First-principles data

Mg$_{6}$In$_{5}$Bi (Immm) was studied in DFT-r2SCAN, where its CIE L* equals 91, its CIELAB a* (+ red, − green) equals 0.00, its CIE 1976 b* coordinate equals -1 and its CIELAB chroma C* equals 1. Within DFT-r2SCAN, LaRhAg$_{2}$ (I4/mmm) is found to have a CIE L* of 76, a CIELAB a* (+ red, − green) of -3, a CIE 1976 b* coordinate of -1 and a CIELAB chroma C* of 3. ZrCu$_{3}$Si$_{2}$ (C2/m) was studied in DFT-r2SCAN, where its CIE L* equals 76, its CIELAB a* (+ red, − green) equals -2, its CIE 1976 b* coordinate equals 1 and its CIELAB chroma C* equals 2. AgZnAl$_{2}$ (R3m) was studied in DFT-r2SCAN, where its CIE L* equals 92, its CIELAB a* (+ red, − green) equals 0.00, its CIE 1976 b* coordinate equals 0.00 and its CIELAB chroma C* equals 1.